Simulation summary

Formula & Space group & System & Method & Result & experimental value \\
\hline
tetragonal lanthanum dicarbide & I4/mmm & - & PBEsol & a-axis lattice constant 3.889 Å; lattice parameter c 6.529 Å; theoretical density 5.480 g/cc; mean nearest-neighbor separation 1.736 Å; shortest bond length from C to its first coordination sphere 1.296 Å; maximum first-shell bond length around carbon 1.296 Å & a = 3.934, c = 6.572 Å (CaC2 type, 297 K, neutron diffraction), density = 5.25 g/cm³ (tetragonal) \\
ordered MoS₀.₂₅Se₁.₇₅ & P3m1 & (0001) plane strained biaxially by -1.5% & PBE & computed minimum direct band gap 1.163 eV & - \\